DFT results

DFT-PBEsol predicts that the (100) surface of Ta2Co2Al [P4/mbm] (13.6 Å film) has a surface energy of 2.90 J/m2.

SevenNet-l3i5 (machine-learned potential) predicts that a (100)-oriented VYGe surface [P4/nmm] (slab thickness = 5.8 Å) has a surface energy of 1.38 J/m2.

DFT-PBEsol predicts that zirconium substituting for mercury in SnHgCu₂Te₄ [I4̄2m] (1 out of 4) (remark: doubtful) has a net spin moment of the cell of 0.444 μB and a largest spin moment on one atom of 0.156 μB.

DFT-PBEsol predicts that SnBiSe3 [P21/m] (remark: without LO-TO splitting) has a highest zone-center phonon frequency of 196 cm-1.

PET-MAD-S 1.6 (machine-learned potential) gives the (110) surface of InAlP2 [I-42d] (8.0 Å film) a surface energy of 0.85 J/m2.

HISS predicts that the (10-10) surface of RhCo [P-3m1] (11.3 Å film) (remark: doubtful) has a work function of 4.42 eV.

DFT-r2SCAN predicts that a (100)-oriented Cs₂AsF₅ surface [I4mm] (slab thickness = 16.5 Å) has a surface energy of 0.19 J/m2.

r2SCAN+rVV10 predicts that manganese substituting for nickel in NiRu₂Sc₃ [P4/mmm] (1 out of 4) has a density of states within about 0.4 eV of the Fermi level of 0.465 states/eV per atom, a spin polarisation near the Fermi level of -4.80 %, a net spin moment of the cell of 3.578 μB and a largest spin moment on one atom of 3.869 μB.

DFT-HSE06 gives Ga₂₂Li₂Ge₃ [P1] (long dopant–dopant distance) a density of states within about 0.4 eV of the Fermi level of 0.319 states/eV per atom.

DFT (LDA) gives a (010)-oriented Al₄CuNi₂ surface [Amm2] (slab thickness = 6.9 Å) a density of states within about 0.2 eV of the Fermi level of 0.471 states/eV per atom.

MACE-MPA-0+D3(BJ) (machine-learned potential) predicts that NaZn2GaO4 [I-42m] has a volume of 12.6 Å³/atom.

PET-OMat-S (machine-learned potential) predicts that GaPt₂Mg [P6₃/mmc] has an elastic constant C44 of 33.34 GPa, a Poisson's ratio (Hill average) of 0.364, a longitudinal speed of sound in a polycrystal of 3.880 km/s, a transverse speed of sound in a polycrystal of 1.793 km/s and an elastic Debye temperature of 233.2 K.

HISS+SOC gives Rh2In2Sn [P-3m1] a theoretical band gap of 0.00 eV.

DFT-PBEsol predicts that Mg₅CaAs₄ [P3̄m1] has an elastic Debye temperature of 350.8 K.

DFT-r2SCAN predicts that a (001)-oriented Ni₂Nb surface [Cmcm] (slab thickness = 11.0 Å) has a theoretical band gap of 0.00 eV.

PET-MAD-S 1.6 (machine-learned potential) predicts that a (112̄0)-oriented InHf₄C₂As surface [P6̄m2] (slab thickness = 8.3 Å) has a surface energy of 2.31 J/m2.